Simulation summary

crystal	space group	case	method	remark	highest optical phonon frequency at Γ [1/cm]
C30H32N2O2	P-1	at 3 GPa	HSE06+D3(BJ)	doubtful: the cell isn't fully relaxed; without LO-TO splitting	3245
Cs2TlInCl6	P4/mmm	-	PET-OMAD-S (machine-learned potential)	without LO-TO splitting	254
Mo3Rh2Ni	P-6m2	-	PET-OMat-S (machine-learned potential)	without LO-TO splitting	238
Mo2SSe3	P3m1	+3% biaxial strain in the (0001) plane	GFN1-xTB (tight binding)	doubtful: it relaxed to a cell whose proportions differ from the given one's by over 8%; without LO-TO splitting	346
HfPtO4	C2/m	-	rev-vdW-DF2	without LO-TO splitting	592
InGa3Te2Se2	Cm	-	PET-OMat-S+D3(BJ) (machine-learned potential)	without LO-TO splitting	270
Cu2TiS3	Cc	-	PET-OMAD-S (machine-learned potential)	without LO-TO splitting	422
Ca3CoNb2O9	P-3m1	-	GGA-PBEsol	without LO-TO splitting	849
Hg3SeTe2	I-4m2	at 6 GPa	r²SCAN	without LO-TO splitting	177
SrVMnP2	I-4m2	-	rVV10	doubtful; without LO-TO splitting	359
CoPtSi4	P4/mmm	-	r²SCAN	without LO-TO splitting	422
ZrAu6Al	P4/mmm	-	GGA-PBEsol	without LO-TO splitting	192